Simulation summary

- gas-phase reaction CH3C(CH2)NH2 → CH2CCH2 + NH3: r²SCAN-D4//PBE0-D3(BJ) (remark: not checked against measurements) ΔH_rxn at 298 K 133.5 kJ mol⁻¹
- reaction In(CH₃)₃(g) + SiH₄(g) → In(SiH₃)(CH₃)₂(g) + CH₄(g): CCSD(T)//ωB97X-D3(BJ) (remark: not checked against measurements) heat of reaction ΔH at 298 K -44.9 kJ mol⁻¹
- Ni(CO)₃ + CH₃CH₂I → Ni(C₂H₅)I(CO)₃ (gas phase, oxidative addition): PBE0-D3(BJ)//ωB97X-D3(BJ) (remark: the same calculation in ωB97M-V missed its lab check on transition metals' reaction enthalpies; the path may end in a higher isomer of the product) heat of reaction ΔH at 298 K -6.9 kJ mol⁻¹
- gas-phase reaction ZrCp(OtBu)3 → ZrCp(OH)(OtBu)2 + Me2C=CH2: ωB97M(2)//PBE0-D3(BJ) (remark: not checked against measurements) heat of reaction at 298 K (ΔH, negative if exothermic) 80.2 kJ mol⁻¹
- the gas-phase reaction Rh(CH2CHCH2)(CO)2 → Rh(CO)2 + CH2CHCH2: PBE0-D3(BJ) (remark: not checked against measurements) ΔH_rxn at 298 K 311.3 kJ mol⁻¹, reaction entropy change, ΔSr, at 298 K and 1 bar 193 J/(mol K)
- the gas-phase oxidative addition Rh(C2H4)(acac) + SiH4 → RhH(C2H4)(SiH3)(acac), acac: acetylacetonate: r²SCAN-D4//ωB97X-D3(BJ) (remark: the same calculation in ωB97M-V missed its lab check on transition metals' reaction enthalpies; the bond is only partly broken in the product) heat of reaction ΔH at 298 K -173.1 kJ mol⁻¹
- gas-phase reaction Al(CH3CH(CH3)O)(N(CH3)2)2 → Al(N(CH3)2)2(CH3CHO) + CH3: ωB97M(2)//PBE0-D3(BJ) (remark: not checked against measurements) ΔH_rxn at 298 K 362.6 kJ mol⁻¹
- the gas-phase reaction AlH(CH3)Br → AlHBr + CH3: r²SCAN+rVV10//PBE0-D3(BJ) (remark: not checked against measurements) ΔH_rxn at 298 K 317.6 kJ mol⁻¹
- the gas-phase reaction SiH2I2 → SiHI2 + H: RPBE//PBE0-D3(BJ) (remark: not checked against measurements) ΔH_rxn at 298 K 325.5 kJ mol⁻¹
- gas-phase reaction Si2H6 + H2O → SiH2(SiH3)(OH) + H2: ωB97M-V//PBE0-D3(BJ) in PySCF heat of reaction at 298 K (ΔH, negative if exothermic) -63.1 kJ mol⁻¹
- gas-phase reaction Ge(NEtMe)2 → Ge(NHMe)(NEtMe) + C2H4: ωB97M(2)//PBE0-D3(BJ) (remark: not checked against measurements) heat of reaction at 298 K (ΔH, negative if exothermic) 71.6 kJ mol⁻¹
- the gas-phase oxidative addition RhCl(PF3)2 + HCl → RhHCl2(PF3)2: CCSD(T)//ωB97X-D3(BJ) (remark: the same calculation in ωB97M-V missed its lab check on transition metals' reaction enthalpies) heat of reaction ΔH at 298 K -53.6 kJ mol⁻¹
- gas-phase reaction SeH(NEt2) → SeH2 + EtN=CHMe: ωB97M(2)//PBE0-D3(BJ) (remark: not checked against measurements) heat of reaction at 298 K (ΔH, negative if exothermic) 3.0 kJ mol⁻¹
- the gas-phase reaction Hf(CH3O)3Cp + Si(OH)(CH3)(OSiH3)2 → Hf(OSi(CH3)(OSiH3)2)(CH3O)2Cp + CH3OH, second reactant: a molecular model of a silanol beside a methyl; surface modeled: a low-k organosilicate: r²SCAN-D4//ωB97X-D3(BJ) (remark: not checked against measurements) heat of reaction ΔH at 298 K -33.5 kJ mol⁻¹
- gas-phase H-atom attack on Ni(dmap)2 that leaves Ni(CH₃N(CH₃)CH₂C(CH₃)O)(dmap) and releases H₂, dmap: 1-dimethylamino-2-propoxide: r²SCAN-D4//ωB97X-D3(BJ) (remark: the same calculation in ωB97M-V missed its lab check on transition metals' reaction enthalpies) heat of reaction ΔH at 298 K -83.3 kJ mol⁻¹
- addition channel of the gas-phase MoOF₄ + SiH₂Cl₂ reaction leading to Mo(SiH₂ClO)ClF₄: ωB97M-V//ωB97X-D3(BJ) (remark: not checked against measurements) heat of reaction ΔH at 298 K 39.8 kJ mol⁻¹, Gibbs free energy of the products relative to the reactants at 100 °C and 1 bar 98.2 kJ mol⁻¹, Gibbs free energy of the products relative to the reactants at 200 °C and 1 bar 114.8 kJ mol⁻¹, Gibbs free energy of the products relative to the reactants at 300 °C and 1 bar 131.3 kJ mol⁻¹, Gibbs free energy of the products relative to the reactants at 400 °C and 1 bar 147.8 kJ mol⁻¹
- gas-phase reaction Sr(NEt2)2 → Sr(NHEt)(NEt2) + C2H4: ωB97M(2)//PBE0-D3(BJ) (remark: not checked against measurements) heat of reaction at 298 K (ΔH, negative if exothermic) 85.6 kJ mol⁻¹
- the gas-phase reaction AlH(CH3)2 → Al(CH2)(CH3) + H2: r²SCAN-D4//PBE0-D3(BJ) (remark: not checked against measurements) ΔH_rxn at 298 K 269.8 kJ mol⁻¹
- the gas-phase reaction CH2CO → CH2 + CO: RPBE//PBE0-D3(BJ) (remark: not checked against measurements) ΔH_rxn at 298 K 344.7 kJ mol⁻¹
- gas-phase reaction HfCp(OtBu)3 → HfCp(OH)(OtBu)2 + Me2C=CH2: PBE0-D3(BJ) (remark: not checked against measurements) heat of reaction at 298 K (ΔH, negative if exothermic) 78.7 kJ mol⁻¹, ΔS(298 K, 1 bar) for the reaction 186 J/(mol K)
- insertion channel of the gas-phase SiH₂ + MoOCl₄ reaction leading to MoO(SiH₂Cl)Cl₃: CCSD(T)//ωB97X-D3(BJ) (remark: the same calculation in ωB97M-V missed its lab check on transition metals' reaction enthalpies; a species has a lower, rearranged form) heat of reaction ΔH at 298 K -289.6 kJ mol⁻¹
- vapor-phase conversion of GeCl₄ and SiH₃ into GeCl₃ and SiH₃Cl by an abstraction mechanism: r²SCAN-D4//ωB97X-D3(BJ) heat of reaction ΔH at 298 K -72.0 kJ mol⁻¹
- gas-phase reaction AlH3(NEtMe2) + H2O → AlH2(OH)(NEtMe2) + H2: CCSD(T)//PBE0-D3(BJ) (remark: not checked against measurements) heat of reaction at 298 K (ΔH, negative if exothermic) -123.2 kJ mol⁻¹
- gas-phase reaction Mg(Me-amd)2 + H2O → Mg(OH)(Me-amd) + HMe-amd, Me-amd: N,N'-dimethylacetamidinato: CCSD(T)//PBE0-D3(BJ) (remark: not checked against measurements) heat of reaction at 298 K (ΔH, negative if exothermic) 53.0 kJ mol⁻¹